r2SCAN+rVV10 predicts that Ge4SiSe6 in Cc has a formation enthalpy of -0.2 eV/atom. r2SCAN+rVV10 predicts that magnesium indium telluride in I-4 has a formation enthalpy of -0.6 eV/atom.